Q: What does DFT (PBEsol) give for CoFe9PdPt (space group Pm, No. 6) (uniaxial strain ε = -0.8% along [001])?
A: The magnetization M is 2.20 μ_B/atom.

Q: What does r2SCAN meta-GGA give for Al2PAs (space group Ima2) (remark: doubtful: it includes the strain energy of another functional's geometry)?
A: The ΔE relative to the P-4m2 configuration is 0.788 meV per atom.

Q: What does PET-OMat-S+D3(BJ) (machine-learned potential) give for AsNbO10Ta2 (space group Amm2, No. 38) (under biaxial strain of +3% in the (001) plane)?
A: The volume per atom is 16.9 A^3/atom.

Task: estimate the DFT (PBEsol) result for VCo2Pb (space group Fm-3m).
Answer: DOS within ~0.2 eV of E_F 1.111 states/eV per atom, avg. Fermi velocity v_F 1.429 10⁵ m/s, near-E_F spin polarization 63.64 % and maximum site-projected spin moment 0.984 μ_B